At the HSE06 + spin-orbit coupling level, holes in TaSbO5 (C2/c) shows a (S²σ/τ)_max at T = 300 K of 6.3 ×10¹⁰ W/(m K² s), a (S²σ/τ)_max at T = 600 K of 20 ×10¹⁰ W/(m K² s) and a (S²σ/τ)_max at T = 900 K of 32 ×10¹⁰ W/(m K² s).

According to r²SCAN+U, TaVO4 (P2/c) (at 300 K) has a lattice thermal conductivity along the a axis of 12 W/m·K, a lattice thermal conductivity along the b axis of 9.4 W/m·K and a lattice part of the thermal conductivity along c of 15 W/m·K.

At the DFT (r2SCAN) level, orthorhombic ZnTiO3 (Cmc21) shows a hole Fröhlich polaron binding energy of 246 meV and a binding energy E_b of the Frohlich electron polaron of 331 meV.

According to HSE06 + spin-orbit coupling, electrons in Rb2HgSnTe4 (I-42m) has a (S²σ/τ)_max at T = 300 K of 6.0 ×10¹⁰ W/(m K² s), a (S²σ/τ)_max at T = 600 K of 18 ×10¹⁰ W/(m K² s) and a (S²σ/τ)_max at T = 900 K of 26 ×10¹⁰ W/(m K² s).

According to PBEsol + spin-orbit coupling, orthorhombic PtSi2 (Pnnm) has a resistivity ρ at 300 K of 27.0 μΩ cm.

According to DFT (r2SCAN), tetragonal ThNiSi (I41md) has a TCR at 300 K of 0.36 % per K, an electrical resistivity at 77 K of 14 μΩ cm, a 8 nm wire resistivity at 300 K along the best of three axes of 87 μΩ cm, a current-weighted average electron MFP ⟨ℓ⟩ at 300 K of 2.3 nm, a Drude relaxation time at 300 K of 6.7 fs and a Wiedemann–Franz electronic thermal conductivity at 300 K of 9.3 W/m·K.

At the DFT (r2SCAN) level, monoclinic Na2ZnGeO4 (Pc) (at T = 300 K) shows a lattice contribution to the thermal conductivity along a within one grain of size 100 nm of 4.4 W/m·K, a κ_L along b in a single 100 nm grain of 3.2 W/m·K and a lattice contribution to the thermal conductivity along c within one grain of size 100 nm of 4.7 W/m·K.

At the DFT (r2SCAN) level, orthorhombic CsGeB3O7 (Pna21) shows a C11 of 63.4 GPa, a C12 of 20.8 GPa, a C13 of 22.7 GPa, a C22 of 35.0 GPa, a C23 of 17.1 GPa and a C33 of 115 GPa.